DFT-PBE gives substitutional zirconium on the tantalum site (Zr_Ta) in trigonal hafnium tantalum niobium nitride (Hf2TaNbN4) [P3m1] (1 out of 4) a ΔE_sub of -1.27 eV.
GLLB-SC gives the (10-10) surface of wurtzite SiGe [P63mc] (10.1 Å film, hydrogen-capped) a computed direct band gap of 1.341 eV.
DFT-PBE gives the (11-20) face of trigonal CdHgSTe [P3m1] (film thickness 8.7 Å) (remark: doubtful: it includes the strain energy of another functional's geometry) a surface energy σ of 0.08 J/m^2.
DFT (r2SCAN) gives a neutral hydrogen-site vacancy (V_H) in rock-salt lithium hydride (54-atom simulation cell) a total spin magnetic moment of the cell of 1 Bohr magnetons and a largest on-site spin moment of 0.014 Bohr magnetons.